First-principles data

Formula	Space group	Method	Average distance from the Se site to its 2 nearest neighbors [Å]
AsSeI	C2/m	rVV10	2.614
SrGaTaSe<sub>5</sub>	C2/c	DFT (r2SCAN)	2.506